LDA (VWN) run on Sc2Al in P63/mmc, (11-20) surface, 4.9 Å film finished: density of states within about 0.2 eV of the Fermi level = 1.928 states/eV per atom
r2SCAN+rVV10 run on MoGeSi(0 1 0) surface in Fdd2, No. 43, 6.6 Å slab finished: density of states within about 0.2 eV of the Fermi level = 0.527 states/eV per atom
MS2 run on 3R-NbSe2 in R3m finished: density of states within about 0.2 eV of the Fermi level = 0.848 states/eV per atom, mean Fermi velocity = 2.621 10⁵ m/s
rev-vdW-DF2 run on intermetallic RhPbBi in Ima2, No. 46 finished: density of states within about 0.2 eV of the Fermi level = 0.575 states/eV per atom
PBEsol run on VFe2Co in P4/mmm (remark: doubtful) finished: density of states within about 0.2 eV of the Fermi level = 1.012 states/eV per atom, mean Fermi velocity = 2.184 10⁵ m/s, spin polarisation near the Fermi level = -63.22 %, shear modulus (Hill average) = 91.71 GPa, Young's modulus (Hill average) = 240.6 GPa, elastic constant C11 = 281.4 GPa
PBE run on PdNiGe2 (palladium nickel germanide) in Pmn21, No. 31 finished: density of states within about 0.2 eV of the Fermi level = 0.263 states/eV per atom
PBE+rVV10L run on TiMo in Cmmm finished: density of states within about 0.2 eV of the Fermi level = 1.225 states/eV per atom, mean Fermi velocity = 4.358 10⁵ m/s
LDA run on MgPd, (110) film, about 9 Å thick, with In for the outermost Mg (remark: doubtful) finished: density of states within about 0.2 eV of the Fermi level = 0.455 states/eV per atom
PBEsol run on intermetallic CaLa5(0 1 0) surface in C2/m, No. 12, 3.8 Å slab finished: density of states within about 0.2 eV of the Fermi level = 2.068 states/eV per atom
PBEsol run on 1T-PdTe2(10-10) surface, 14.0 Å slab finished: density of states within about 0.2 eV of the Fermi level = 0.390 states/eV per atom
PBEsol run on Co3Si2 (cobalt silicide) in P-6m2, No. 187 finished: density of states within about 0.2 eV of the Fermi level = 0.926 states/eV per atom, spin polarisation near the Fermi level = -28.66 %, largest spin moment on one atom = 0.580 μB
PBEsol run on intermetallic Au2Cu(0001) surface in P-3m1, No. 164, 19.9 Å slab finished: density of states within about 0.2 eV of the Fermi level = 0.292 states/eV per atom
PBEsol run on NaLiTi2O4 (sodium lithium titanium oxide) in C2/m, No. 12, (0 1 0) slab, 7.3 Å slab finished: density of states within about 0.2 eV of the Fermi level = 0.302 states/eV per atom
PBE run on ZrSnTe4 (zirconium tin telluride) in P2/m, No. 10, freestanding sheet, 1L (remark: doubtful: the k-mesh, or the interpolation on it, may be too coarse) finished: density of states within about 0.2 eV of the Fermi level = 0.322 states/eV per atom
PBE run on WRuO4 (tungsten ruthenium oxide) in Cmmm, No. 65, (1 0 0) slab, 6.8 Å slab finished: density of states within about 0.2 eV of the Fermi level = 0.614 states/eV per atom
PBEsol run on B2 PtAl(1 1 0) surface in Pm-3m, No. 221, 8.7 Å slab finished: density of states within about 0.2 eV of the Fermi level = 0.371 states/eV per atom